First-principles data

Compound; Case; Functional; Remark; ⁷¹Ga quadrupole coupling C_Q (eQV_zz/h) [MHz]
am-InGaZnO4; "Ga atom (bonded to 4 O; 3.85 Å from the defect) at an O vacancy holding one H (charge +1; as H on metal; the missing O was bonded to 3 In and 1 Zn; nearest metals In at 2.1 Å, In at 2.3 Å, In at 2.4 Å, Zn at 2.4 Å and Zn at 3.0 Å)"; HSE06 on r2SCAN geometries; "such values missed their lab check; a learned potential made the glass"; -12.6